First-principles data

crystal; space group; case; method; remark; In 3d core-level binding energy shift relative to substitutional In on the Hf site in charge state -1 [eV]
monoclinic HfO2; P21/c; indium–indium defect pair (In_Hf–In_Hf), charge 0, atom: In with 6 O at 2.08 to 2.31 Å, part of the defect; HSE06 ΔSCF on r2SCAN geometries; such values missed their lab check, which had only other elements; 0.49